Simulation summary

## reaction of adsorbed cyclo[C(CHCH)CHCHCHCHCH] with adsorbed O to adsorbed cyclo[C(CHC)CHCHCHCHCH] and OH on Ru(10-11)
rev-vdW-DF2 results
remark: not checked against measurements
reaction energy (each species adsorbed separately): 0.17 eV

## Ca + Ni system (two neutral atoms in free space), positive sign corresponds to δ+ on Ni, lowest electronic state obtained
scalar-relativistic r2SCAN results
dipole moment (0.5 Å apart): -5.06 D
dipole moment (0.6 Å apart): 2.84 D
dipole moment (0.7 Å apart): -0.99 D
dipole moment (0.8 Å apart): -2.51 D
dipole moment (0.9 Å apart): -3.46 D
dipole moment (1 Å apart): -4.12 D

## sphalerite SeZn, Mg on the Zn site (Mg_Zn), N_defect = 1E+20 cm-3, zero defect charge
PBEsol (partly with r2SCAN force constants) + T-matrix and Boltzmann transport results
remark: the same calculation in r2SCAN missed its lab check
lattice thermal conductivity at 200 K: 26.0 W/(m K)
lattice thermal conductivity at 400 K: 12.0 W/(m K)
lattice thermal conductivity at 600 K: 7.43 W/(m K)

## CCHCCHC adsorbed on the Ni(111) surface
r2SCAN+rVV10//rev-vdW-DF2 results
remark: the same calculation in rev-vdW-DF2 missed its lab check
formation energy (against CH4(g) and H2(g)): 7.12 eV

## OH-terminated amorphous SiO2 (4.1 OH nm⁻²), full inhibitor layer of tris(dimethylamino)(methyl)silane (bound by SiMe(NMe2)3 + H* → SiC5H15N2* + C2H7N), surface cell area 1.45 nm², 1.4 molecules nm⁻²
ωB97M-V//r2SCAN+rVV10 results
remark: r2SCAN+rVV10 missed its lab check on layers' densities and losses; one patch of a glass that a learned potential made; the slab has a lower form
mean reaction energy per molecule: -1.37 eV
reaction energy of putting back the most weakly held molecule: -1.35 eV

## niobium adatom on cobalt (0001)
transition-state theory on r2SCAN+rVV10 with RPBE's prefactor results
remark: this method missed its lab check on barriers
rate per path of hopping in the easiest direction (25 °C): 1.1e+09 s⁻¹
rate per path of hopping in the easiest direction (100 °C): 5.4e+09 s⁻¹
rate per path of hopping in the easiest direction (250 °C): 3.2e+10 s⁻¹
rate per path of hopping in the easiest direction (400 °C): 8.5e+10 s⁻¹

## gaseous B(CF3)2, name: bis(trifluoromethyl)boron
binary-encounter-Bethe (BEB) theory on Hartree-Fock orbitals with an ωB97M-V threshold results
remark: not checked against measurements
total electron-impact ionization cross section at 12 eV: 0.0984 Å²
total electron-impact ionization cross section at 15 eV: 0.272 Å²
total electron-impact ionization cross section at 20 eV: 0.852 Å²
total electron-impact ionization cross section at 30 eV: 3.51 Å²
total electron-impact ionization cross section at 50 eV: 7.01 Å²
total electron-impact ionization cross section at 70 eV: 8.64 Å²

## amorphous mixed oxide of indium, gallium and zinc in the atomic proportions 1:1:2, hydroxyl's O at interstitial H (charge +1)
LAK on r2SCAN geometries results
remark: such values missed their lab check; a learned potential made the glass; some sites include a lasting rearrangement of the glass
size of the quadrupole coupling C_Q of ¹⁷O (mean over 23 sites): 5.86 MHz
size of the quadrupole coupling C_Q of ¹⁷O (lowest of 23 sites): 3.02 MHz
size of the quadrupole coupling C_Q of ¹⁷O (highest of 23 sites): 7.35 MHz
scatter (1σ) of the size of the quadrupole coupling C_Q of ¹⁷O (over 23 sites): 1.13 MHz
size of the quadrupole coupling C_Q of ¹⁷O (mean over the 4 sites where it's bonded to 1 Ga and 1 Zn): 6.08 MHz
size of the quadrupole coupling C_Q of ¹⁷O (mean over the 5 sites where it's bonded to 2 In and 1 Zn): 5.62 MHz

## decomposition of surface-bound SiHF2 to surface-bound SiHF and fluorine adatom on Mo(321)
optB88-vdW//rev-vdW-DF2 results
remark: not checked against measurements
reaction energy (each species adsorbed separately): -0.63 eV

## amorphous InGaZnO4 of low density (5.24 g/cm³), O atom (bonded to 1 In, 1 Ga and 1 Zn; 3.74 Å from the defect) at interstitial H (charge +1; as a hydroxyl; nearest metals Zn at 2.6 Å, In at 2.6 Å, In at 2.7 Å, Zn at 2.9 Å and Zn at 3.1 Å)
DFT-r2SCAN results
remark: not checked against measurements; a learned potential made the glass; without the cell's charged background, about 0.2 eV higher per unit of positive charge; with the core hole its sign may differ
initial-state O 1s binding-energy shift (relative to its element's mean in the defect-free film): -0.35 eV
initial-state O 1s binding-energy shift (relative to the same atom without the defect): 0.26 eV

## the aqueous oxidation of the Si-Si bond of Si(SiH3)(OH)2-SiH3 (a cluster model of silicon) by peracetic acid with HF, 3 further explicit waters, etchant at 1 mol/L, its parts already together, multistep oxidation
PBE0-D3(BJ)/SMD//B3LYP-D4 results
remark: this method missed its lab check; the change with temperature is unreliable
log10 of the Eyring rate per bond in s⁻¹ (80 °C, 1 mol/L of preassociated etchant): 1.4

## amorphous In-Zn oxide (In:Zn = 1:1), In atom (neighbours O at 2.08, 2.15, 2.16, 2.20, 2.23 and 2.28 Å; nearest metal In at 3.18 Å; 4.67 Å from the defect) at an O vacancy (charge +1; the missing O was bonded to 1 In and 3 Zn; nearest metals In at 1.8 Å, Zn at 1.9 Å, Zn at 2.2 Å, Zn at 2.6 Å and Zn at 3.3 Å)
LAK on r2SCAN geometries results
remark: not checked against measurements; a learned potential made the glass; it may ionize in a larger cell; the isotropic part lacks core polarization; this form is never the stable one in HSE06
isotropic ¹¹⁵In hyperfine coupling: 77.4 MHz
principal ¹¹⁵In hyperfine value (smallest in size): 72.8 MHz
principal ¹¹⁵In hyperfine value (middle in size): 73.7 MHz
principal ¹¹⁵In hyperfine value (largest in size): 85.7 MHz

## amorphous In-Zn-O with In:Zn = 2:1, O atom (bonded to 3 In and 1 Zn at 2.07 to 2.24 Å), pristine, quenched model 1
DFT-r2SCAN results
remark: such values missed their lab check; a learned potential made the glass
quadrupole coupling C_Q of ¹⁷O: -1.42 MHz
field-gradient asymmetry η: 0.36

## hydrogenated amorphous silicon, with 10% H (modelled as H12Si108), one H2 molecule, at one cell's bottleneck, in a ring of 8 Si atoms, centred 1.19 Å from the nearest atom of the undisturbed glass, closest contact H to H 1.62 Å
r2SCAN+rVV10 results
remark: not checked against measurements; a learned potential made the glass; for the intact gas, which may also react with the glass
barrier to permeation (highest point of the easiest path through the glass, relative to the free gas): 1.50 eV
barrier to diffusion (highest point of the easiest path through the glass, relative to the lowest site): 1.63 eV
zero-point correction to the barrier to permeation: 0.11 eV

## gaseous AsH(NH2), name: amidohydridoarsenic
ωB97X-D3(BJ) results
zero-point energy: 0.891 eV
lowest harmonic wavenumber: 353 cm-1
highest harmonic wavenumber: 3712 cm-1

## B segregant at the N-terminated Ru(0001)/TiN(111) coincidence interface, A = 1.01 nm² per solute, coincidence lattice of 16:13 surface meshes, azimuthal rotation 13.9°, TiN strained by 0.3% and 0.3%
DFT-PBEsol results
remark: the same calculation in r2SCAN missed its lab check; an idealized interface, with no sites tried inside the TiN
Rice-Wang change in the work of separation per solute atom (negative if embrittling) (solute on the Ru fracture surface): 0.04 eV